DFT results

baddeleyite-type hafnium oxide, interstitial Ti (Ti_i), net spin moment: 1 μB for charge +1, 0 μB for charge 0 by HSE06 (remark: the spin is unsure) → (+1/0) thermodynamic transition level above the valence band edge 4.96 eV, (+1/0) thermodynamic transition level below the conduction band edge 0.76 eV
single O atom adsorbed on clean GaN(10-10) by r²SCAN+rVV10 (remark: the program warned about an electronic state) → shortest distance to an Ga atom at the transition state of the lowest-barrier hop 1.81 angstrom, elevation above the unadsorbed surface's outermost atom at the activated state of the easiest hop 1.66 angstrom, Bader charge at the transition state for the most favourable hop -0.71 e, abs(ms) of the adatom from Hirshfeld partitioning, saddle point of the lowest-barrier hop 0.77 Bohr magnetons
a-InGaZnO4 (low density, 5.53 g/cc), In atom (bonded to 4 O at 2.05 to 2.11 Å), quenched structure 3, no defects by LAK on r²SCAN geometries (remark: such values missed their lab check, which had only other elements; a learned potential made the glass) → ¹¹⁵In C_Q -135 MHz
β-Si3N4(0001) with 6.0 OH and 6.0 NH per nm², Mo(CO)6 adsorbed, 1.50 nm² cell by r²SCAN+rVV10 (remark: the slab has a lower form) → change in the cell's dipole moment on adsorption (positive if its positive end points outward) 0.14 e Å, zero-point energy (ZPE) contribution to the adsorption energy 0.02 eV, harmonic adsorption entropy at 250 °C and 1 bar -176 J/(mol K)
antipolar orthorhombic Pbca ZrO2 with a silicon cation fraction of 6.25%, epitaxially strained to the (001) plane of the polar phase at -3% biaxial strain, in its own lowest-energy orientation, single Zr30Si2O64 SQS by r2SCAN (remark: not checked against measurements) → theoretical band gap Eg (counting any defect levels) 3.97 eV
Ti(CH2)Cl3* → TiCl3* + CH2* on the Si-terminated C49-TiSi2(021) surface (a < c < b) by optB88-vdW//rev-vdW-DF2 (remark: this method puts whole depositions too far uphill; the surface itself rearranges) → surface reaction energy ΔE, each adsorbate in its own cell -0.41 eV
W(001)/orthorhombic Hf0.5Zr0.5O2/W(001) stack with 6.0 extra O atoms per nm², Zr atom (bonded to 7 O at 2.08 to 2.25 Å and 1 H at 2.38 Å; bonded to the added H; 2.7 Å into the orthorhombic Hf0.5Zr0.5O2 from the electrode's outer plane that the polarization points towards) at interstitial H (0.4 Å outside the electrode's outer plane that the polarization points towards) in a stack by PBEsol ΔSCF on r²SCAN geometries (remark: atoms' shifts narrowly missed their lab check; one small model of the interface; the stack has a lower, rebuilt form; a final state screened by an electron from the metal, up to 1 eV under the poorly screened one; the oxide's binding energies are probably too high) → shift in Zr 3d core-electron binding energy (CEBE) on going from ZrF4 gas (vacuum-level zero) to the solid (Fermi-level zero) -9.31 eV
layer of I adatoms on the Si-terminated (111) surface of CoSi2, cell cross-section 1.12 nm^2 by rev-vdW-DF2 (remark: not checked against measurements) → average formation energy per adsorbate with respect to I2 gas, 6.3 adsorbates/nm² -1.23 eV, average formation energy per adsorbate with respect to I2 gas, 7.2 adsorbates/nm² -1.18 eV, average formation energy per adsorbate with respect to I2 gas, 8.1 adsorbates/nm² -1.13 eV
O vacancy in amorphous ZrO2 stack with Pt(111) electrodes, N = 9.9×10¹³ cm⁻², 2.1 Å from the electrode's outermost plane at interface 1, site with 1 Pt and 3 Zr bonds by LAK (remark: one site in one model; includes a wider rearrangement of the stack; run without spin; only its sign was checked against measurements) → shift of the metal/oxide barrier for electrons (positive toward higher effective work function) -0.28 eV
hydroxylated α-Al2O3(0001) with a bridging OH density of 15.3 nm⁻², band of the bend of OH bonded to two Al (the higher in wavenumber of 2 such; 2 modes per cell) at the reacting site after the step O-H* + HfCl4 → O-HfCl3* + HCl, supercell cross-section 1.4 nm² by r²SCAN+rVV10 (remark: such values missed their lab check in r2SCAN+rVV10; the product may have lower forms) → harmonic vibrational frequency of the band's lowest mode 931 cm^-1, highest harmonic normal-mode frequency within the band 940 cm^-1, harmonic vibrational frequency for an electric field normal to the surface 938 cm^-1, ω_harm (E ∥ surface) 933 cm^-1
WHCp2 adsorbed on W(110) by rev-vdW-DF2 → shortest bond from adsorbate W to surface W 2.64 angstrom, d_min(C–W), adsorbate C to surface W 2.20 angstrom, d_min(H–W), adsorbate H to surface W 1.90 angstrom, longest tungsten-carbon bond length in the adsorbate 2.41 angstrom, longest carbon-carbon bond length in the adsorbate 1.51 angstrom, W–H bond length in the adsorbate 1.83 angstrom
Si(100)-(2×1), with one H on each dimer atom, surface Si atom (bonded to 3 Si, and to Ir of the adsorbate; 0.2 Å above the adsorbate-free surface's top heavy atom) beside the adsorbed product of the step Si-H* + Ir(acac)3 → Si-Ir(acac)2* + Hacac, coverage 0.85 per nm² by r²SCAN on r²SCAN+rVV10 geometries (remark: the product may have lower forms) → Si Bader charge (ground state) 0.70 e, Bader atomic charge q(Si) in the core-hole final state, hole charge counted -0.78 e
reaction Ru(dmbd)(CO)3* → Ru(dmbd)(CO)2* + CO* on Ru(10-15), dmbd: 2,3-dimethylbutadiene by harmonic transition-state theory on RPBE//rev-vdW-DF2 (remark: a bond is so stretched that an adsorbate may be little more than its pieces; it probably has a faster way to split) → log10 kb (s⁻¹ per site, unit coverages) at 300 °C -6.8
monoclinic zirconia (P21/c, monoclinic), vacancy–C complex (V_O–C_O), charge -1, spin 1/2, on the O site with 4 Zr at a mean 2.21 Å and the O site with 3 Zr at a mean 2.09 Å, about C1 symmetry, nucleus: Zr with 5 O at 2.07 to 2.32 Å and 1 C at 2.10 Å, 3.47 Å from the atom with the most spin by HSE06 → integrated spin magnetization in the atom's Voronoi volume 0.166 electrons, net s-electron spin within the atom's projector augmented-wave sphere 0.009 electrons, p-projected spin magnetization within the atom's PAW sphere 0.003 electrons, d-orbital spin population in the atom's PAW sphere 0.070 electrons, f-projected spin magnetization within the atom's PAW sphere 0.001 electrons
OH-terminated α-cristobalite SiO2(101) with 4.9 single Si-OH groups per nm², band of the wag of SiH2 bonded to I and O (mixed with the bend of OH bonded to Si; one mode per cell) at the reacting site after the step O-H* + SiH2I2 → O-SiH2I* + HI, supercell cross-section 1.6 nm² by PBEsol (remark: not checked against measurements; the product may have lower forms; rough, from few k-points) → in-plane infrared intensity Ix + Iy per cell 530 km/mol
Si3Ge (P-4m2) with C on 3.12% of the Ge sites (3.8×10²⁰ cm⁻³), ordered alloy, periodic array of neutral dopants, at the undoped r2SCAN lattice, no spin-orbit coupling by r2SCAN (remark: not checked against measurements) → shift of the valence band maximum on doping, referenced to the host atomic cores -0.006 eV, Bloch character retained by the valence band edge 98 %, proportion of the VBM wavefunction residing on C 0.5 %, CBM shift upon doping, with host-core alignment -0.019 eV, unfolded spectral weight of the conduction band minimum 91 %, C contribution to the conduction band minimum 3.2 %
amorphous In-Ga oxide (In:Ga = 1:1), O atom (neighbours Ga at 1.83 Å (which has 4 O), In at 2.15 Å (6 O), In at 2.17 Å (6 O)), defect-free, quenched sample 3, 1 eV broadening, energy scale calibrated to ZnO's measured peak by r²SCAN with half a core hole (remark: not checked against measurements; a learned potential made the glass) → O K-edge absorption intensity at the top of peak 1 of 2 (as a cross section) 1.15 Mb, O K-edge XAS peak cross-section (peak 2 of 2) 0.67 Mb
the gas-phase dissociative electron attachment e⁻ + AsMe2 → AsMe + CH3⁻ by B2GP-PLYP-D3(BJ)//ωB97X-D3(BJ) (remark: not checked against measurements) → thermochemical reaction threshold ΔE(0 K) 2.52 eV
Cu4KSe3 (P4/mmm, tetragonal), r2SCAN-optimized geometry by r²SCAN with spin–orbit coupling + Boltzmann transport with a constant mean free path (remark: not checked against measurements) → orbital MR (B ⊥ I, Bλ = 100 T nm, three-axis average) 0.92 %, orbital MR (B ⊥ I, Bλ = 1000 T nm, three-axis average) 42 %, three-axis-averaged longitudinal orbital magnetoresistance at Bλ = 100 T·nm 0.30 %, three-axis-averaged longitudinal orbital magnetoresistance at Bλ = 1000 T·nm 5.0 %
Ir(cod) adsorbed on Si-terminated IrSi(011) (axes b < a < c), cod: 1,5-cyclooctadiene by rev-vdW-DF2 (remark: this method missed its lab check) → energy of formation from Ir(s), CH4(g) and H2(g) 6.11 eV
Si3N4 on (001) silicon, Si vacancy with added 2 H (charge -1; spin moment 1 μB; 4.3 Å into the Si from the interface; nearest its centre are H at 0.9 Å, H at 0.9 Å and Si at 2.3 Å) in a stack by PBEsol on HSE06 geometries (remark: atoms' shifts narrowly missed their lab check; one small model of the interface) → mean initial-state Si 2p core-level shift (CLS) in binding energy due to the defect for 2 atoms at 4.5 Å from its centre -0.19 eV
Mo(110) with adsorbed CH3N(CH2)NH2 by optB88-vdW//rev-vdW-DF2 (remark: the same calculation in rev-vdW-DF2 missed its lab check) → formation energy relative to CH4(g), NH3(g) and H2(g) 1.57 eV
Sn single atom on pristine 1H-phase MoTe2 monolayer, free-standing by HSE06+rVV10 on r²SCAN+rVV10 geometries (remark: not checked against measurements; the top is a crossing of two electronic states; a trap on the path costs more to leave; assumes that the spin changes freely) → activation energy for penetration of the sheet from the site where it lands 2.02 eV
surface reaction Al(N(CH3)2)2(acac)(ads) → Al(N(CH3)2)2(ads) + acac(ads) on Al/Rh-terminated RhAl(110), acac: acetylacetonate by harmonic transition-state theory on r²SCAN+rVV10//rev-vdW-DF2 (remark: the same calculation in rev-vdW-DF2 missed its lab check on barriers; the saddle has no imaginary mode on a rigid slab; the barrier may be too low, as DFT didn't follow the whole path; a much lower path may exist) → log10 k_fwd (s⁻¹) at 200 °C -0.4, log10 k_fwd (s⁻¹) at 300 °C 2.3, log10 k_fwd (s⁻¹) at 400 °C 4.1, log10 kb (s⁻¹ per site, unit coverages) at 300 °C 6.2, log10 of the reactive sticking probability at 300 °C 0.0